formula & symmetry & experiment & functional & remark & result \\
\hline
Fm-3m Ag(100) on C2/m Sc2Si2O7(110), fit 3 & - & - & r2SCAN+rVV10 & this method failed a lab check: work of separation & work of interfacial separation 0.588 J m⁻² \\
MAX-phase Ti$_2$AlN & - & - & r²SCAN & - & ε$_{misfit}$ on ZnO(0001) (best match with symmetry retained) 5.9 %; minimum coincidence cell area A$_{min}$ on ZnO(0001) for misfit up to 2% 145 Å²; epitaxial strain on ZnO(0001) (best simple symmetry-preserving lattice match) 8.7 %; misfit strain for the best simple lattice match to ZnO(0001) 8.7 % \\
MgSe/MgS on MgS0.375Se0.625(001) & - & - & HSE06+SOC & - & conduction band offset E$_c$(MgS) − E$_c$(MgSe) 0.150 eV; valence band offset E$_v$(MgSe) − E$_v$(MgS) 0.646 eV; computed E$_g$(MgSe) 3.54 eV; computed E$_g$(MgS) 4.33 eV \\
rhombohedral Sb$_2$Te$_3$(0001) covered by orthorhombic Pd$_2$B(101) & - & - & r2SCAN+rVV10 & - & shortest interatomic distance across the interface 2.58 Å; dipole potential step across the interface 0.589 eV \\
monoclinic Pb$_2$O$_3$(10-1) covered by cubic ThSe(100) & - & - & r2SCAN+rVV10 & - & shortest interatomic distance across the interface 1.99 Å; dipole potential step across the interface -1.64 eV \\
cubic Pt(110) covered by hexagonal YSi$_2$(11-20) & - & - & r2SCAN+rVV10 & - & work of interfacial separation 4.48 J m⁻²; shortest interatomic distance across the interface 2.29 Å; contact potential difference -1.62 eV \\
tetragonal K2PtCl4(100) grown on tetragonal K2PdCl4(100), lattice match 2 & - & - & r2SCAN+rVV10 & - & work of interfacial separation 0.547 J m⁻²; shortest interatomic distance across the interface 3.17 Å; dipole potential step across the interface 0.167 eV \\
Se2 Te1 Zn3(22-1) surface & Cc & - & r²SCAN & - & surface energy per unit area 0.5 J m⁻² \\
GaAs/InAlAs (25% In) interface, pseudomorphic on GaAs(110) & - & - & HSE06+SOC & - & conduction band offset E$_c$(In$_{0.25}$Al$_{0.75}$As) − E$_c$(GaAs) 0.0864 eV; valence band offset E$_v$(GaAs) − E$_v$(In$_{0.25}$Al$_{0.75}$As) 0.271 eV; computed E$_g$(GaAs) 1.30 eV; computed E$_g$(In$_{0.25}$Al$_{0.75}$As) 1.66 eV \\
hexagonal GaN(0001)A covered by rhombohedral Al$_4$C$_3$(0001), lattice match 2 & - & - & r2SCAN+rVV10 & - & work of interfacial separation 2.56 J m⁻²; shortest interatomic distance across the interface 2.04 Å; dipole potential step across the interface -0.380 eV \\
I4/mcm Fe2B(101) on P-6m2 WC(10-10) & - & - & r2SCAN+rVV10 & - & work of interfacial separation 4.37 J m⁻²; shortest interatomic distance across the interface 1.61 Å; contact potential difference -1.21 eV \\
tetragonal ZnGa$_2$Te$_4$(100) on top of cubic PbS(100) & - & - & r2SCAN+rVV10 with HSE06 band edges & - & valence band offset E$_v$(ZnGa$_2$Te$_4$) − E$_v$(PbS) -1.29 eV; conduction band offset E$_c$(ZnGa$_2$Te$_4$) − E$_c$(PbS) -0.195 eV \\
CdTe(110) with a Sn overlayer & - & the interface of Sn with CdTe: conduction band offset = 0.26 eV (CdTe's edge is the higher, (111) face, alpha-Sn on CdTe(111), photoemission), valence band offset = 1 eV (Sn's edge is the higher, Sn is the alpha phase) & r2SCAN with HSE06 band edges & this method failed a lab check: a barrier's change between two contacts on one III–V crystal; this method failed a lab check: a barrier's change between two nitrides or other such compounds on Si or Ge & n-type Schottky barrier 0.317 eV; p-type Schottky barrier 0.926 eV \\
Fm-3m KF(100) on P63/mmc MoTe2(0001) & - & - & r2SCAN+rVV10 & - & work of interfacial separation 0.224 J m⁻²; shortest interatomic distance across the interface 3.53 Å; dipole potential step across the interface -0.417 eV \\
cubic Fe$_4$N(100) deposited on orthorhombic Ba$_3$GeO(010) & - & - & r2SCAN+rVV10 with HSE06 band edges & this method failed a lab check: a barrier's change between two metals on one substrate & n-type Schottky barrier 0.918 eV; p-type Schottky barrier -0.338 eV \\
Fm-3m NiSi2(110) on R-3m LiRhO2(0001) & - & - & r2SCAN+rVV10 & - & shortest interatomic distance across the interface 2.59 Å; dipole potential step across the interface 1.97 eV \\